First-principles data

crystal, symmetry, functional, net magnetization [μB/atom]
RbK2LuV2O8, "P-3m1, #164", r2SCAN, 0.00
SrTeS2, "P-421m, #113", r2SCAN+rVV10, 0.00
LiFeSe2, "I-42d, #122", r2SCAN, 0.00
ScPd2Be2Al, "Cmmm, #65", r2SCAN, 0.00
Sr(NH2)2, "I41/amd, #141", r2SCAN, 0.00
mixed-valence perovskite CsAuI3, -, r2SCAN, 0.00
LiAl(CO3)2, R-3, r2SCAN+rVV10, 0.00
Zr2TcAg, "P4/mmm, #123", PBE, 0.00